Computed values

HSE12s run on gallium tantalate (110) (space group C2/m, monoclinic), 10.8 Å thin film finished: valence band maximum below the vacuum level = 8.34 eV
DFT (PBEsol) run on Sc6TaO12 (space group R-3), (11-20) surface, 9.2 Å film finished: valence band maximum below the vacuum level = 5.31 eV
r²SCAN+D4 run on Ga2InAsSb2 (010) (space group Imm2, orthorhombic), 12.9 Å thin film finished: valence band maximum below the vacuum level = 4.85 eV
DFT (PBEsol) run on gallium vanadate (001) (space group C2/m, monoclinic), 18.6 Å thin film finished: valence band maximum below the vacuum level = 7.00 eV
r²SCAN+D3(BJ) run on SnIn2TeO8 (010) (space group Cmmm, orthorhombic), 7.0 Å thin film finished: valence band maximum below the vacuum level = 7.90 eV
r2SCAN meta-GGA run on silver indium selenide (100) (space group Pna21, orthorhombic), 11.0 Å thin film finished: valence band maximum below the vacuum level = 5.80 eV
BLYP run on aluminum selenide (110) (space group Imm2, orthorhombic), 7.3 Å thin film finished: valence band maximum below the vacuum level = 5.98 eV
r2SCAN meta-GGA run on CuLaO3 (010) (space group Pbcm, orthorhombic), 6.3 Å thin film finished: valence band maximum below the vacuum level = 4.88 eV
rVV10 run on magnesium telluride (space group R-3m, rhombohedral), freestanding sheet, N = 2 layers finished: valence band maximum below the vacuum level = 5.78 eV
HSE06 hybrid DFT run on Li5NBr2 (010) (space group Immm, orthorhombic), 6.0 Å thin film finished: valence band maximum below the vacuum level = 4.83 eV
r2SCAN meta-GGA run on Ca2CrN3 (space group P-1), (100) surface, 9.4 Å film finished: valence band maximum below the vacuum level = 2.63 eV
r2SCAN meta-GGA run on Li2BaSrSb2 (space group P-3m1), (11-20) surface, 7.2 Å film finished: valence band maximum below the vacuum level = 3.63 eV
DFT (PBEsol) run on rubidium uranate (100) (space group I4/mmm, tetragonal), 6.5 Å thin film finished: valence band maximum below the vacuum level = 3.00 eV
r²SCAN+D3(BJ)-ATM run on Sr2SiO4 (space group Fddd), (010) surface, 12.7 Å film finished: valence band maximum below the vacuum level = 5.01 eV
r2SCAN meta-GGA run on RbCl2 (space group I4/mmm), (100) surface, 11.2 Å film finished: valence band maximum below the vacuum level = 5.63 eV
HISS+SOC run on TeAsI (space group P21/m, monoclinic), freestanding sheet, N = 4 layers finished: valence band maximum below the vacuum level = 5.85 eV
r²SCAN+D4 run on ordered ZnSe0.5Te0.5 (010) (space group Cm, monoclinic), 4.1 Å thin film finished: valence band maximum below the vacuum level = 5.85 eV
HSE06 hybrid DFT run on Cu2BaSe2 (11-20) (space group P-3m1, trigonal), 8.3 Å thin film finished: valence band maximum below the vacuum level = 4.00 eV
DFT (PBEsol) run on NaRb2P (10-10) (space group P63/mmc, hexagonal), 9.1 Å thin film finished: valence band maximum below the vacuum level = 2.23 eV
HSE03 run on SbBO3 (space group P-1, triclinic), freestanding sheet, N = 2 layers finished: valence band maximum below the vacuum level = 6.45 eV
HSE06+D3(BJ) run on PtSnS3Se (space group Cm, monoclinic), freestanding sheet, N = 3 layers (remark: doubtful) finished: valence band maximum below the vacuum level = 6.80 eV
DFT (PBEsol) run on ordered SrS0.8Se0.2 (100) (space group C2/m, monoclinic), 18.4 Å thin film finished: valence band maximum below the vacuum level = 3.48 eV
MS2 run on HfSSe (space group P21/m, monoclinic), freestanding sheet, N = 2 layers finished: valence band maximum below the vacuum level = 6.01 eV
rVV10 run on SnZrS4 (space group Pmc21, orthorhombic), freestanding sheet, N = 2 layers finished: valence band maximum below the vacuum level = 6.71 eV
DFT (PBEsol) run on Cd2SPo (110) (space group I-42d, tetragonal), 8.9 Å thin film finished: valence band maximum below the vacuum level = 5.34 eV
HSEsol run on molybdenum dichloride dioxide, H incorporated on the O sublattice (site 2 of 2) in a sheet, substitution level 1/8 finished: valence band maximum below the vacuum level = 7.22 eV
HSE06 hybrid DFT run on europium(II) iodide (100) (space group Pnma, orthorhombic), 12.1 Å thin film finished: valence band maximum below the vacuum level = 5.77 eV
rVV10 run on CdCl2-type nickel dioxide, freestanding sheet, N = 4 layers finished: valence band maximum below the vacuum level = 8.12 eV
r²SCAN+D3(BJ) run on Hf3S2Se2Te2 (space group C2, monoclinic), freestanding sheet, 1 monolayer finished: valence band maximum below the vacuum level = 5.63 eV
MS-PBEl run on PtHfS3Se (space group Pm, monoclinic), freestanding sheet, 1 monolayer (remark: doubtful) finished: valence band maximum below the vacuum level = 6.13 eV
DFT (PBEsol) run on AgRbC2 (110) (space group P4/mmm, tetragonal), 12.6 Å thin film finished: valence band maximum below the vacuum level = 5.03 eV
r2SCAN meta-GGA run on SnZrSe4, freestanding sheet (remark: doubtful) finished: valence band maximum below the vacuum level = 5.71 eV